Calculated properties

Formula & Symmetry & Method & Magnetic moment [μ_B/atom] \\
\hline
BaB₂C₆ & P6/mmm & r2SCAN meta-GGA & 0.00 \\
Li₄BeN₂ (lithium beryllium nitride) & Immm & r2SCAN meta-GGA & 0.00 \\
intermetallic ScNi₂Al₅ & Immm & DFT (PBE) & 0.00 \\
MgHfH₆ (magnesium hafnium hydride) & R3 & r2SCAN meta-GGA & 0.00 \\